First-principles data

vacuum-separated Hf0.5Zr0.5O2 (001) slab containing 6 cation planes and constructed from the non-centrosymmetric orthorhombic structure (space group Pca2_1), polar axis c, Hf and Zr in alternate planes, with 1 × (O²⁻ added on the positive face and O²⁻ taken off on the negative face) per 26 Å² cell, faces named by its polarization as cut
functional: r2SCAN on r2SCAN+rVV10 geometries
remark: not checked against measurements; the film left that phase as it relaxed, and what it became depends on the search
surface excess energy per unit area relative to the parent crystal, averaged over both sides: 1.473 J/m²
ΔE vs. bulk monoclinic (P21/c): 460.6 meV per cation
ΔE_vac (P+ surface minus P− surface): 0.00 eV

vacuum-separated HfO2 (111) slab containing 5 cation planes and constructed from the non-centrosymmetric orthorhombic structure (space group Pca2_1), polar c axis, 4 NH substituting for O per face in a 45 Å² surface cell
functional: PBEsol on r2SCAN+rVV10 geometries
remark: not checked against measurements; includes the effect of the field from its faces' net charge
slab excess energy over the bulk crystal and isolated NH3 and H2O at 0 K, divided by the combined area of both faces: 2.890 J/m²
E_rel w.r.t. bulk monoclinic P21/c, NH3(g) and H2O(g) at 0 K: 870.1 meV per cation
surface functionalization energy per O replaced by NH (from the bare film, reactant NH3, byproduct H2O, negative if downhill): 1.029 eV

vacuum-separated ZrO2 (011) slab containing 8 cation planes and constructed from the non-centrosymmetric orthorhombic structure (space group Pca2_1), polar c axis, 3 NH substituting for O per face in a 38 Å² surface cell
functional: LDA on r2SCAN+rVV10 geometries
remark: not checked against measurements; includes the effect of the field from its faces' net charge; it may have no barrier to the lower form; only metastable
slab excess energy over the bulk crystal and isolated NH3 and H2O at 0 K, divided by the combined area of both faces: 2.988 J/m²
E_rel w.r.t. bulk monoclinic P21/c, NH3(g) and H2O(g) at 0 K: 922.1 meV per cation